single-layer In2S3 with an α-In2Se3-type structure, biaxially strained by -1%, initialized in a polar state and then relaxed, six-coordinate metal layer above the four-coordinate one by DFT-r2SCAN (remark: not checked against measurements; another form is lower than the polar one) → calculated electronic band gap 1.65 eV
perovskite SrTiO3 with 1 Ba for Sr in 4 formula units, stress-free, space group Pm by DD-PBE0 on r²SCAN+rVV10 geometries (remark: not checked against measurements; a lower form of the perovskite cell exists) → calculated electronic band gap 3.43 eV
a 4-layer stack of BN in Ab Bc Cb Ac stacking, sites lettered from the bottom, anions in capitals by rev-vdW-DF2 with spin-orbit coupling (remark: not checked against measurements) → calculated electronic band gap 4.12 eV
single-layer SnSe with the SnS-type structure, with -1% biaxial strain applied, after relaxing an initially polar structure by DFT-PBEsol (remark: not checked against measurements; it has no polar well) → calculated electronic band gap 0.59 eV
P21/c monoclinic phase of HfO2 with Ca dopants at 9.38% of cation sites and charge-neutralizing O vacancies at 4.69% of sites, cell and ions relaxed to zero stress, single Hf29Ca3O61 SQS cell by DFT-PBEsol (remark: not checked against measurements) → calculated electronic band gap (counting any defect levels) 3.52 eV
P21/c monoclinic phase of ZrO2 with Zn dopants at 6.25% of cation sites and charge-neutralizing O vacancies at 3.12% of sites, cell and ions relaxed to zero stress, single Zr30Zn2O62 SQS cell by DFT-r2SCAN (remark: not checked against measurements) → calculated electronic band gap (counting any defect levels) 3.90 eV
rutile TiO2 supercell (8 formula units) with 1 N and 1 F substituting for O atoms, lowest in energy of the arrangements tried, relaxed to σij = 0, Cm space group by HSE06 on r²SCAN+rVV10 geometries (remark: not checked against measurements) → calculated electronic band gap 3.20 eV
Ruddlesden-Popper Sr3Ti2O7 with 2 La for Sr and 2 Al for Ti in 2 formula units, lowest arrangement found, stress-free, space group Cmcm by r²SCAN+rVV10 (remark: not checked against measurements) → calculated electronic band gap 3.37 eV